Computed values

r2SCAN+D3(BJ) gives HfZrTiS₆ in P3m1, trigonal (remark: without LO-TO splitting) a highest phonon wavenumber at q = 0 (without LO–TO splitting) of 369 1/cm.
GGA-PBEsol gives CuGaSn in Fmmm (remark: without LO-TO splitting) a highest phonon wavenumber at q = 0 (without LO–TO splitting) of 190 1/cm.
r²SCAN predicts that Cs₅AgCl₄ in I4/mmm, tetragonal (uniaxial [001] strain of -1.6%) (remark: without LO-TO splitting) has a highest phonon wavenumber at q = 0 (without LO–TO splitting) of 144 1/cm.
HSE gives LiAgMgSiSe3Te in P1 (remark: without LO-TO splitting) a highest phonon wavenumber at q = 0 (without LO–TO splitting) of 425 1/cm.